| compound | symmetry | case | method | remark | mean electron effective mass [electron masses] |
|---|---|---|---|---|---|
| ZnNbVO6 | Cm | uniaxially strained by -2% along [100] | LDA | doubtful | 2.83 |
| C2H3N | P21/c | at 6 GPa | r2SCAN+D3(BJ)-ATM | - | 1.31 |
| KAlTe2 | P42/m | biaxially strained by -1.5% in the (001) plane | mBJ | - | 1.07 |
| SrCa3SiGe | Cm | - | GGA-PBEsol | - | 0.19 |
| BaSr3O3 | Imm2 | biaxially strained by -0.5% in the (001) plane | GGA-PBEsol | doubtful: the gap is so narrow that the bands may be inverted | 0.26 |
| CO2 (carbon dioxide) | P42/mnm | - | r2SCAN+D3(BJ) | - | 0.70 |
| SnHg3S4 | P-43m | - | GGA-PBEsol | doubtful: the gap is so narrow that the bands may be inverted | 0.28 |
| Na2ZnBr4 | Cmmm | (001) plane strained biaxially by +2%, remaining dimensions unchanged | r²SCAN | - | 0.41 |
| CS14 | R-3m | biaxially strained by -1.5% in the (0001) plane | HSE06+D3 | doubtful | 0.66 |
| Lu2MoWN6 | R3 | - | GGA-PBEsol | - | 0.53 |
| NaNbO3 (sodium niobate) | Pm-3m | - | PBEsol+SOC | - | 0.39 |
| Al2SSe2 | I41md | -3.6% uniaxial strain along [110] | GGA-PBEsol | - | 0.38 |
| Sr2LaTaO6 | C2/m | - | GGA-PBEsol | - | 0.76 |
| Sr4PSbICl | P-1 | P-1 configuration | GGA-PBEsol | - | 0.38 |
| W2Mo2Se3Te5 | P3m1 | -3% biaxial strain in the (0001) plane | r2SCAN+rVV10 | - | 0.47 |
| MgCd2Te3 | P3m1 | - | PBEsol+D3 | - | 0.10 |
| YNi2TaO6 | R3 | - | GGA-PBEsol | - | 3.05 |
| Lu2Cu2SrPbS6 | Amm2 | uniaxially strained by +1.5% along [100] | r2SCAN+SOC | - | 1.24 |
| delafossite LaCuO2 | - | biaxially strained by -1.5% in the (11-20) plane | HSE06 | - | 0.66 |
| C6H5PO3 | P21/m | at 1 GPa | HSE06+D3 | doubtful | 2.33 |
| SrSn2NiF8 | P2/m | on the lattice of SrCo2NiF8 | HISS | - | 0.61 |
| CaMgSn2P4 | I-4 | - | EV93 | - | 0.24 |
| ilmenite-type magnesium metagermanate | - | uniaxially strained by -1.5% along [1-100] | mBJ | - | 0.43 |
| PbFCl | - | free-standing 2D crystal | r²SCAN | - | 0.55 |
| LiClF6 | R-3 | - | PBEsol+D3 | doubtful: it relaxed to a cell whose proportions differ from the given one's by over 8% | 3.41 |
| NaAlSiTe4 | I-4 | - | r²SCAN | - | 1.79 |
| Sr4GeTeSe4 | I4/m | - | N12 | doubtful | 0.16 |
| LiAlSiS4 | I-4 | - | r²SCAN | - | 0.50 |
| C12H14N4O6Cd | P-1 | - | HSE06+D3(BJ) | - | 1.64 |
| CaGaAsO | P63mc | +1.5% shear strain between [0001] and [1-100] | LDA | - | 0.12 |
| BaSrZrTiO6 | F-43m | uniaxially strained by +4.5% along [001] | PBEsol+U | - | 0.61 |
| C6HF2N3O6 | C2 | - | rVV10 | - | 4.40 |